DFT results

When MnCr2O5 (C2/c) is calculated with r2SCAN meta-GGA, the atomic volume is 9.7 Å³ per atom.

When LiMn2O2(PO4) (P-1) is calculated with r²SCAN+U, the atomic volume is 10.4 Å³ per atom.

We ran r²SCAN+rVV10 on (H$_{3}$O)$_{2}$MnF$_{6}$ (P321) and found that its D$_{calc}$ is 2.71 g/cm^3, its energy relative to the most stable decomposition products is -10 meV per atom and its E$_{coh}$ per atom is 3.71 eV atom⁻¹.

We ran r²SCANh on HfSnO$_{4}$ (I4$_{1}$/a) and found that its magnetic moment is 0.00 μ_B/atom.